Task: estimate the r²SCAN on HSE06 geometries result for a complex of an O interstitial defect and a substitutional S impurity (O$_{\mathrm{i}}$–S$_{\mathrm{Ge}}$) in germanium (Ge) (at the measured lattice, charge +1, spin 1/2, about C1 symmetry, nucleus: Ge with 4 Ge at 2.44 to 2.45 Å, 3.92 Å from the atom with the most spin) (remark: the isotropic part lacks core polarization).
Answer: isotropic component of the germanium-73 hyperfine tensor -24.5 MHz and uniaxial part (A∥ − A$_{iso}$)/2 of the Ge-73 hyperfine tensor -1.53 MHz